crystal & case & functional & remark & segregation energy from its most stable form, off the lattice sites beside an empty Cu site, in bulk CuAl2 (negative if bound) (most stable site) [eV] \\
\hline
Cl substituting for Cu at the metastable Σ5 (310)[001] symmetric tilt grain boundary in θ-CuAl2 & one solute per 0.91 nm² of boundary area & DFT-r2SCAN & not checked against measurements; a lower structure may exist; may depend strongly on the coverage; the solute relaxes over 1 Å off that site & -1.83 \\